Relaxed structures from a DFT study of Y substituting for Hf at the (-111) twin boundary in monoclinic HfO2

They can include metastable forms and reference structures, such as a clean host or a free molecule. Learned potentials proposed many of the starting structures, and made any amorphous part.

A periodic cell (Hf119O240Y, charge -1), relaxed in r2SCAN:
360
Lattice="10.2331 -6.5272 0 9.9524 6.5272 0 3.0351 1.2752 31.4417" pbc="T T T"
O 1.626 0.699 0.042
O 8.355 0.7 0.041
O 15.084 0.699 0.042
O 9.99 -2.74 0.271
O 6.488 3.787 0.271
O 13.214 3.786 0.272
Hf 9.925 -4.95 0.528
O 6.246 -0.583 0.465
O 12.975 -0.583 0.467
Hf 6.421 1.577 0.526
Hf 13.149 1.577 0.528
O 9.469 5.944 0.466
Hf 8.256 -1.389 0.738
Hf 14.985 -1.389 0.741
Hf 11.479 5.137 0.739
Hf 5.044 -2.082 1.132
Hf 11.772 -2.081 1.133
Hf 8.267 4.447 1.138
O 6.966 -2.949 1.234
O 13.695 -2.949 1.236
Hf 3.242 1.536 1.25
O 10.188 3.579 1.235
Hf 9.971 1.536 1.251
Hf 16.699 1.536 1.252
O 3.457 -0.624 1.577
O 10.187 -0.623 1.577
O 16.915 -0.624 1.58
O 11.492 -4.099 1.826
O 7.988 2.428 1.829
O 14.717 2.427 1.827
O 8.709 -4.913 2.147
O 5.205 1.614 2.145
O 11.934 1.616 2.147
O 7.982 -0.937 2.786
O 14.71 -0.937 2.79
O 11.203 5.589 2.788
O 5.203 -1.777 3.17
O 11.932 -1.775 3.171
O 8.427 4.753 3.175
O 3.007 1.327 3.414
O 9.736 1.326 3.416
O 16.465 1.325 3.417
Hf 3.188 -0.862 3.704
Hf 9.92 -0.861 3.705
Hf 16.647 -0.861 3.709
O 9.759 -2.901 3.818
O 6.255 3.626 3.816
O 12.984 3.626 3.819
Hf 11.709 -3.817 3.978
Hf 8.205 2.71 3.981
Hf 14.934 2.71 3.979
Hf 4.962 2.069 4.147
Hf 8.466 -4.461 4.152
Hf 11.69 2.067 4.152
O 10.413 -5.347 4.314
O 6.909 1.18 4.315
O 13.639 1.18 4.314
Hf 6.723 -0.854 4.399
Hf 13.451 -0.852 4.403
Hf 9.945 5.675 4.406
O 6.954 -3.043 4.706
O 13.683 -3.042 4.705
O 10.179 3.484 4.71
O 4.732 0.04 4.896
O 11.462 0.039 4.902
O 18.188 0.039 4.908
O 15.375 -0.752 5.295
O 8.646 -0.75 5.288
O 11.868 5.777 5.29
O 11.502 -3.36 5.957
O 7.996 3.171 5.961
O 14.728 3.164 5.96
O 8.698 -4.187 6.328
O 5.194 2.344 6.322
O 11.928 2.339 6.328
O 6.474 -1.081 6.54
O 13.206 -1.079 6.546
O 9.699 5.451 6.549
Hf 6.711 -3.272 6.863
Hf 13.443 -3.272 6.857
Hf 9.935 3.256 6.864
O 3.015 1.22 6.956
O 9.75 1.221 6.96
O 16.476 1.218 6.966
Hf 4.968 0.328 7.093
Hf 11.698 0.329 7.109
Hf 18.419 0.33 7.119
Hf 1.721 -0.334 7.303
Hf 8.448 -0.33 7.299
Hf 15.179 -0.337 7.308
O 3.669 -1.227 7.41
O 10.398 -1.223 7.413
O 17.127 -1.226 7.424
Hf 10.203 -3.255 7.544
Hf 13.432 3.267 7.549
Hf 6.702 3.265 7.553
O 10.443 -5.45 7.849
O 6.945 1.079 7.832
O 13.678 1.074 7.851
O 14.953 -2.353 8.065
O 8.223 -2.346 8.055
O 11.449 4.176 8.058
O 12.146 -3.156 8.424
O 8.641 3.362 8.434
O 15.37 3.353 8.436
O 4.77 0.75 9.071
O 11.501 0.741 9.094
O 18.214 0.751 9.112
O 1.958 -0.057 9.478
O 15.425 -0.053 9.491
O 8.69 -0.05 9.472
O 9.961 -3.479 9.674
O 6.47 3.048 9.694
O 13.188 3.036 9.681
Hf 6.684 0.838 10
Hf 20.139 0.849 9.996
Hf 13.439 0.86 10.013
O 6.512 -1.2 10.064
O 13.251 -1.178 10.093
O 9.731 5.345 10.068
Hf 8.451 -2.066 10.26
Hf 15.186 -2.074 10.279
Hf 11.677 4.453 10.261
Hf 11.939 -2.701 10.42
Hf 8.437 3.819 10.444
Hf 15.165 3.792 10.448
O 13.89 -3.634 10.565
O 10.382 2.893 10.553
O 17.127 2.897 10.579
Hf 3.513 0.852 10.686
Hf 10.228 0.854 10.688
Hf 16.934 0.868 10.73
O 10.405 -1.33 10.977
O 17.136 -1.318 11.01
O 13.635 5.181 10.973
O 11.711 -4.74 11.175
O 8.22 1.757 11.224
O 14.943 1.769 11.229
O 5.431 0.902 11.552
O 18.894 0.939 11.616
O 12.148 0.955 11.582
O 14.954 -1.692 12.283
O 8.218 -1.585 12.256
O 11.43 4.884 12.254
O 12.158 -2.423 12.548
O 8.713 4.122 12.547
O 15.389 4.081 12.574
O 3.151 0.587 12.771
O 9.987 0.61 12.819
O 16.688 0.65 12.853
Hf 13.399 4.984 13.148
Hf 11.881 -4.482 13.213
O 9.972 -3.584 13.17
Hf 10.179 -1.543 13.168
Hf 16.919 -1.53 13.179
O 6.565 2.993 13.215
O 13.164 2.951 13.159
Hf 8.379 2.051 13.264
Hf 15.101 2.101 13.399
Hf 11.896 1.375 13.646
Hf 18.633 1.397 13.668
O 13.835 0.531 13.801
Y 5.126 1.404 13.753
Hf 7.011 -1.586 13.892
Hf 13.711 -1.581 13.895
O 20.633 0.582 13.94
Hf 10.22 4.944 13.882
O 7.296 0.552 14.086
O 16.992 2.787 14.103
O 13.501 -3.764 14.236
O 10.112 2.738 14.172
O 11.767 -0.721 14.391
O 18.531 -0.701 14.382
O 5.055 -0.86 14.452
O 15.622 -1.258 14.737
O 12.139 5.225 14.722
O 8.918 -1.412 14.765
O 12.037 2.215 15.518
O 14.841 2.704 15.469
O 18.804 2.211 15.557
O 5.28 2.457 15.654
O 11.555 -3.181 15.925
O 8.09 3.335 15.872
O 6.861 -1.942 16.119
O 13.671 -1.87 16.096
O 10.206 4.606 16.091
O 10.221 0.372 16.2
O 16.999 0.365 16.219
O 3.542 0.452 16.183
Hf 16.863 2.412 16.327
Hf 13.579 -3.994 16.419
Hf 10.093 2.452 16.367
Hf 11.693 -1.11 16.548
Hf 18.477 -1.113 16.551
Hf 5.027 -0.946 16.573
Hf 8.409 -0.518 16.72
Hf 15.159 -0.503 16.749
Hf 11.668 6.004 16.713
O 19.929 0.329 16.941
O 13.164 0.346 16.972
O 6.408 0.416 16.991
Hf 13.385 2.366 16.976
Hf 10.137 -4.123 17.068
Hf 6.625 2.495 17.068
O 13.17 4.58 17.248
O 9.823 -1.905 17.365
O 16.589 -1.889 17.375
O 12.06 -5.024 17.593
O 8.55 1.513 17.572
O 15.316 1.541 17.62
O 11.35 2.542 17.947
O 14.802 -3.913 18.047
O 18.065 2.528 17.977
O 12.056 -1.672 18.53
O 8.564 4.867 18.534
O 15.297 4.853 18.521
O 8.113 -0.814 18.895
O 14.856 -0.813 18.914
O 11.39 5.662 18.862
O 10.337 -3.904 19.216
O 6.831 2.636 19.225
O 13.555 2.62 19.172
Hf 13.346 4.784 19.437
Hf 10.096 -1.709 19.475
Hf 16.83 -1.704 19.494
O 3.595 0.321 19.512
O 10.311 0.332 19.523
O 17.043 0.331 19.557
Hf 11.86 -5.333 19.707
Hf 8.339 1.207 19.701
Hf 15.068 1.216 19.713
Hf 4.848 1.891 19.924
Hf 11.586 1.889 19.887
Hf 18.31 1.889 19.908
Hf 6.611 -1.733 20.124
Hf 13.335 -1.738 20.125
O 9.629 2.753 20.099
O 16.354 2.757 20.134
Hf 9.849 4.787 20.118
O 13.109 -3.781 20.159
O 19.846 0.437 20.433
O 6.371 0.45 20.45
O 13.102 0.454 20.447
O 8.592 -2.615 20.683
O 15.316 -2.614 20.699
O 11.827 3.898 20.675
O 11.398 -1.775 21.045
O 18.141 -1.792 21.048
O 14.615 4.734 21.031
O 8.561 0.717 21.697
O 15.287 0.711 21.709
O 11.79 7.221 21.701
O 4.629 1.577 22.091
O 11.357 1.575 22.075
O 18.094 1.572 22.082
O 6.846 -1.526 22.292
O 13.574 -1.524 22.297
O 10.082 4.996 22.289
Hf 6.614 0.663 22.591
Hf 13.339 0.66 22.59
Hf 20.075 0.655 22.586
O 10.316 -3.827 22.667
O 6.808 2.704 22.676
O 13.54 2.701 22.67
Hf 11.584 3.591 22.849
Hf 8.357 -2.934 22.854
Hf 15.082 -2.929 22.86
Hf 11.609 -2.283 23.018
Hf 8.109 4.243 23.022
Hf 14.833 4.245 23.014
O 9.651 -1.393 23.215
O 16.384 -1.391 23.221
O 12.88 5.132 23.219
Hf 3.12 0.648 23.286
Hf 9.85 0.651 23.279
Hf 16.577 0.651 23.284
O 13.117 -3.689 23.594
O 9.615 2.837 23.59
O 16.344 2.839 23.589
O 5.106 -0.267 23.805
O 11.831 -0.265 23.806
O 18.568 -0.269 23.805
O 7.903 0.6 24.179
O 14.629 0.603 24.184
O 21.358 0.601 24.18
O 15.292 -3.425 24.848
O 11.789 3.099 24.841
O 18.518 3.101 24.843
O 11.374 -2.597 25.204
O 7.872 3.928 25.206
O 14.601 3.928 25.201
O 3.359 0.865 25.439
O 10.087 0.866 25.437
O 16.818 0.865 25.437
Hf 13.352 -3.479 25.753
O 6.843 -1.442 25.76
O 13.57 -1.441 25.76
Hf 9.85 3.047 25.751
Hf 16.578 3.048 25.75
O 10.067 5.085 25.761
Hf 11.608 -0.575 25.967
Hf 18.338 -0.576 25.967
Hf 14.833 5.95 25.967
Hf 8.12 0.105 26.159
Hf 14.848 0.104 26.16
Hf 11.343 6.631 26.16
Hf 9.859 -3.497 26.406
O 6.148 0.981 26.356
O 12.876 0.981 26.359
O 19.605 0.981 26.357
Hf 6.355 3.03 26.408
Hf 13.084 3.029 26.403
O 9.634 -1.31 26.678
O 16.364 -1.311 26.679
O 12.859 5.215 26.677
O 11.832 -4.394 26.984
O 8.329 2.132 26.984
O 15.058 2.133 26.983
O 14.626 -3.536 27.364
O 11.123 2.99 27.36
O 17.851 2.991 27.361
O 11.859 -1.258 27.9
O 18.588 -1.257 27.9
O 15.083 5.269 27.899
O 7.908 -0.22 28.299
O 14.637 -0.22 28.3
O 11.133 6.307 28.298
O 10.099 -3.293 28.54
O 6.595 3.234 28.541
O 13.325 3.233 28.538
Hf 9.82 -1.111 28.837
Hf 16.549 -1.111 28.838
Hf 13.045 5.415 28.836
O 3.302 0.957 28.919
O 10.03 0.957 28.918
O 16.759 0.957 28.918
Hf 8.038 1.819 29.121
Hf 14.766 1.819 29.12
Hf 21.494 1.819 29.121
Hf 4.736 2.408 29.331
Hf 11.465 2.409 29.329
Hf 18.193 2.408 29.33
Hf 13.086 -1.156 29.496
Hf 9.583 5.371 29.496
Hf 16.31 5.371 29.496
O 6.206 0.917 29.647
O 12.935 0.917 29.647
O 19.663 0.917 29.646
O 13.017 -3.314 29.781
O 9.512 3.213 29.78
O 16.241 3.213 29.78
O 8.385 -1.953 30.103
O 15.114 -1.953 30.104
O 11.609 4.569 30.098
O 11.14 -0.954 30.318
O 17.869 -0.953 30.32
O 14.364 5.573 30.318
O 7.546 2.602 31.122
O 14.275 2.602 31.123
O 21.003 2.602 31.123

A periodic cell (Hf119O240Y, charge -1), relaxed in r2SCAN:
360
Lattice="10.2331 -6.5272 0 9.9524 6.5272 0 3.0351 1.2752 31.4417" pbc="T T T"
O 1.618 0.686 0.038
O 8.347 0.686 0.039
O 15.075 0.686 0.039
O 9.979 -2.754 0.268
O 6.476 3.773 0.268
O 13.203 3.772 0.269
Hf 9.918 -4.963 0.521
O 6.239 -0.596 0.464
O 12.967 -0.596 0.463
Hf 6.413 1.564 0.52
Hf 13.142 1.564 0.521
O 9.462 5.931 0.462
Hf 8.249 -1.402 0.735
Hf 14.977 -1.403 0.735
Hf 11.472 5.125 0.734
Hf 5.037 -2.097 1.123
Hf 11.765 -2.096 1.124
Hf 8.26 4.432 1.126
O 6.96 -2.963 1.233
O 13.688 -2.963 1.232
Hf 3.235 1.522 1.245
Hf 9.964 1.523 1.245
Hf 16.692 1.522 1.246
O 10.183 3.565 1.232
O 3.453 -0.637 1.571
O 10.182 -0.637 1.572
O 16.91 -0.637 1.573
O 11.486 -4.112 1.822
O 7.981 2.415 1.823
O 14.71 2.414 1.823
O 8.704 -4.927 2.142
O 5.2 1.601 2.141
O 11.928 1.601 2.142
O 7.978 -0.951 2.784
O 14.706 -0.95 2.784
O 11.201 5.577 2.783
O 5.2 -1.788 3.164
O 11.927 -1.787 3.165
O 8.423 4.74 3.166
O 3.003 1.313 3.411
O 9.732 1.313 3.411
O 16.46 1.313 3.412
Hf 3.188 -0.875 3.698
Hf 9.917 -0.874 3.7
Hf 16.644 -0.873 3.699
O 9.755 -2.913 3.811
O 6.251 3.614 3.813
O 12.98 3.613 3.813
Hf 11.705 -3.829 3.971
Hf 8.202 2.698 3.971
Hf 14.93 2.698 3.972
Hf 8.463 -4.471 4.144
Hf 4.959 2.055 4.142
Hf 11.687 2.054 4.144
O 10.411 -5.359 4.312
O 6.907 1.168 4.309
O 13.635 1.168 4.31
Hf 6.72 -0.866 4.395
Hf 13.446 -0.864 4.396
Hf 9.944 5.662 4.396
O 6.952 -3.054 4.701
O 13.68 -3.055 4.699
O 10.177 3.472 4.701
O 4.73 0.026 4.896
O 11.457 0.028 4.9
O 18.187 0.028 4.899
O 8.645 -0.763 5.288
O 15.371 -0.763 5.285
O 11.868 5.762 5.284
O 11.498 -3.366 5.951
O 7.997 3.157 5.953
O 14.725 3.154 5.955
O 8.699 -4.193 6.322
O 5.197 2.326 6.317
O 11.924 2.329 6.322
O 6.474 -1.091 6.539
O 13.2 -1.088 6.539
O 9.699 5.437 6.541
Hf 6.713 -3.282 6.854
Hf 13.44 -3.283 6.851
Hf 9.938 3.245 6.853
O 3.02 1.207 6.952
O 9.749 1.209 6.962
O 16.475 1.209 6.953
Hf 4.968 0.317 7.097
Hf 11.695 0.319 7.107
Hf 18.422 0.32 7.101
Hf 1.722 -0.345 7.295
Hf 8.449 -0.343 7.298
Hf 15.176 -0.342 7.295
O 3.672 -1.237 7.414
O 10.399 -1.234 7.424
O 17.129 -1.233 7.418
Hf 10.206 -3.269 7.543
Hf 6.701 3.257 7.538
Hf 13.43 3.254 7.544
O 10.448 -5.461 7.835
O 6.945 1.066 7.837
O 13.669 1.065 7.842
O 14.955 -2.36 8.036
O 8.221 -2.357 8.058
O 11.45 4.163 8.055
O 12.147 -3.188 8.421
O 8.644 3.348 8.425
O 15.371 3.348 8.428
O 4.776 0.743 9.087
O 11.501 0.74 9.102
O 18.227 0.758 9.089
O 1.967 -0.063 9.463
O 8.683 -0.049 9.481
O 15.416 -0.05 9.47
O 9.968 -3.488 9.68
O 6.466 3.028 9.676
O 13.194 3.025 9.681
Hf 6.693 0.843 10
Hf 13.422 0.834 10.006
Hf 20.145 0.835 9.991
O 6.507 -1.193 10.068
O 13.237 -1.197 10.066
O 9.744 5.331 10.056
Hf 8.45 -2.077 10.263
Hf 15.204 -2.073 10.251
Hf 11.683 4.446 10.259
Hf 11.936 -2.717 10.424
Hf 8.441 3.811 10.423
Hf 15.166 3.804 10.427
O 13.893 -3.634 10.578
O 10.396 2.886 10.576
O 17.115 2.89 10.574
Hf 10.225 0.848 10.704
Hf 16.96 0.84 10.7
Hf 3.5 0.85 10.678
O 17.2 -1.315 10.924
O 10.398 -1.328 10.975
O 13.632 5.184 10.964
O 11.719 -4.789 11.183
O 8.21 1.766 11.216
O 14.944 1.757 11.219
O 5.437 0.929 11.601
O 12.172 0.91 11.619
O 18.903 0.933 11.602
O 15.05 -1.572 12.178
O 11.422 4.914 12.248
O 8.198 -1.622 12.257
O 12.076 -2.507 12.533
O 8.652 4.082 12.57
O 15.382 4.103 12.566
O 3.227 0.592 12.77
O 9.942 0.626 12.805
O 16.707 0.633 12.817
O 13.165 2.964 13.137
Hf 13.392 4.99 13.149
Hf 11.852 -4.498 13.223
O 9.923 -3.595 13.192
Hf 10.167 -1.543 13.164
Hf 16.9 -1.542 13.171
O 6.438 2.933 13.173
Hf 8.363 2.065 13.262
Hf 15.095 2.075 13.263
Hf 5.146 1.373 13.679
Hf 11.893 1.393 13.69
Hf 18.607 1.384 13.686
Hf 6.989 -1.582 13.892
Y 13.705 -1.612 13.869
O 7.158 0.572 13.935
O 20.613 0.567 13.937
Hf 10.213 4.934 13.887
O 13.899 0.695 14.039
O 10.13 2.725 14.149
O 13.572 -3.951 14.202
O 16.855 2.733 14.164
O 5.048 -0.704 14.371
O 11.698 -0.662 14.376
O 18.534 -0.705 14.374
O 8.89 -1.322 14.731
O 12.126 5.207 14.722
O 15.749 -1.3 14.778
O 5.307 2.233 15.529
O 18.762 2.235 15.544
O 12.019 2.254 15.545
O 11.556 -3.241 15.821
O 8.061 3.232 15.779
O 14.784 3.267 15.801
O 6.94 -1.938 16.085
O 10.163 4.585 16.078
O 13.699 -1.98 16.197
O 10.229 0.363 16.248
O 3.518 0.332 16.252
O 17.007 0.374 16.26
Hf 13.577 -4.099 16.365
Hf 10.075 2.43 16.37
Hf 16.811 2.436 16.372
Hf 4.975 -1.144 16.538
Hf 11.716 -1.142 16.535
Hf 18.433 -1.135 16.524
Hf 15.148 -0.553 16.72
Hf 8.407 -0.542 16.746
Hf 11.633 5.977 16.741
O 6.424 0.316 16.932
O 13.15 0.318 16.927
O 19.88 0.317 16.936
Hf 10.122 -4.135 17.032
Hf 6.615 2.382 17.027
Hf 13.347 2.38 17.024
O 16.58 -1.96 17.347
O 9.839 -1.95 17.345
O 13.06 4.56 17.343
O 12.037 -5.033 17.57
O 8.527 1.502 17.588
O 15.266 1.498 17.57
O 4.605 2.486 17.966
O 11.309 2.524 17.973
O 18.044 2.543 17.973
O 12.033 -1.675 18.533
O 8.549 4.831 18.513
O 15.27 4.834 18.519
O 8.111 -0.846 18.9
O 14.847 -0.847 18.902
O 11.339 5.678 18.895
O 10.315 -3.931 19.197
O 6.812 2.6 19.205
O 13.538 2.591 19.192
Hf 10.086 -1.738 19.464
Hf 16.815 -1.744 19.46
O 3.562 0.298 19.543
O 10.289 0.307 19.541
O 17.028 0.305 19.531
Hf 13.31 4.78 19.461
Hf 11.83 -5.347 19.704
Hf 8.321 1.186 19.71
Hf 15.054 1.178 19.699
Hf 4.836 1.863 19.895
Hf 11.561 1.863 19.898
Hf 18.291 1.865 19.897
O 13.109 -3.795 20.098
Hf 6.593 -1.762 20.119
Hf 13.321 -1.757 20.116
O 9.603 2.731 20.12
O 16.332 2.729 20.108
Hf 9.815 4.767 20.114
O 6.354 0.422 20.445
O 13.084 0.425 20.444
O 19.815 0.424 20.442
O 8.574 -2.645 20.682
O 15.303 -2.648 20.679
O 11.8 3.881 20.678
O 11.382 -1.818 21.041
O 18.113 -1.813 21.035
O 14.608 4.704 21.035
O 8.539 0.696 21.704
O 15.27 0.699 21.698
O 21.997 0.705 21.701
O 4.611 1.556 22.082
O 11.34 1.556 22.079
O 18.069 1.556 22.077
O 6.831 -1.546 22.289
O 13.561 -1.546 22.288
O 10.057 4.982 22.289
Hf 6.593 0.642 22.587
Hf 13.323 0.641 22.584
Hf 20.051 0.642 22.584
O 10.294 -3.844 22.677
O 6.791 2.683 22.672
O 13.518 2.682 22.675
Hf 8.339 -2.952 22.849
Hf 15.067 -2.952 22.847
Hf 11.562 3.575 22.848
Hf 11.592 -2.301 23.015
Hf 8.088 4.227 23.012
Hf 14.816 4.225 23.014
O 9.635 -1.409 23.212
O 16.365 -1.41 23.207
O 12.86 5.118 23.206
Hf 3.101 0.633 23.28
Hf 9.83 0.633 23.281
Hf 16.558 0.633 23.278
O 13.1 -3.705 23.589
O 9.596 2.821 23.589
O 16.325 2.821 23.588
O 5.088 -0.287 23.804
O 11.817 -0.286 23.803
O 18.545 -0.285 23.802
O 7.883 0.582 24.18
O 14.613 0.58 24.177
O 21.341 0.58 24.178
O 15.276 -3.439 24.841
O 11.771 3.089 24.841
O 18.499 3.087 24.843
O 11.359 -2.613 25.203
O 7.855 3.914 25.201
O 14.583 3.913 25.202
O 3.343 0.851 25.434
O 10.072 0.851 25.435
O 16.8 0.85 25.434
Hf 13.338 -3.494 25.748
Hf 9.833 3.033 25.747
Hf 16.562 3.033 25.748
O 6.826 -1.457 25.761
O 13.554 -1.457 25.761
O 10.05 5.071 25.761
Hf 11.592 -0.591 25.964
Hf 18.321 -0.591 25.963
Hf 14.817 5.936 25.964
Hf 8.103 0.089 26.157
Hf 14.832 0.089 26.155
Hf 11.327 6.617 26.156
Hf 9.843 -3.512 26.403
O 6.132 0.967 26.355
O 12.861 0.967 26.353
O 19.589 0.967 26.354
Hf 6.338 3.015 26.402
Hf 13.067 3.015 26.402
O 9.62 -1.325 26.677
O 16.349 -1.325 26.676
O 12.844 5.202 26.676
O 11.818 -4.409 26.982
O 8.313 2.118 26.981
O 15.042 2.117 26.981
O 14.612 -3.551 27.36
O 11.107 2.976 27.359
O 17.836 2.976 27.36
O 11.844 -1.269 27.899
O 18.573 -1.27 27.898
O 15.068 5.257 27.898
O 7.896 -0.235 28.298
O 14.624 -0.234 28.297
O 11.12 6.293 28.298
O 10.086 -3.305 28.538
O 6.581 3.221 28.537
O 13.311 3.221 28.536
Hf 9.808 -1.123 28.836
Hf 16.537 -1.124 28.835
Hf 13.032 5.403 28.834
O 3.289 0.944 28.916
O 10.017 0.944 28.917
O 16.746 0.944 28.916
Hf 8.025 1.806 29.116
Hf 14.754 1.806 29.115
Hf 21.482 1.806 29.116
Hf 4.724 2.396 29.326
Hf 11.453 2.396 29.326
Hf 18.181 2.395 29.326
Hf 13.074 -1.169 29.493
Hf 9.569 5.358 29.492
Hf 16.297 5.358 29.493
O 6.193 0.904 29.643
O 12.923 0.905 29.643
O 19.651 0.904 29.643
O 13.006 -3.326 29.776
O 9.501 3.201 29.776
O 16.23 3.201 29.776
O 8.374 -1.963 30.109
O 15.103 -1.964 30.107
O 11.598 4.559 30.103
O 11.129 -0.965 30.317
O 17.858 -0.966 30.316
O 14.353 5.561 30.316
O 7.538 2.587 31.118
O 14.267 2.587 31.119
O 20.995 2.587 31.119
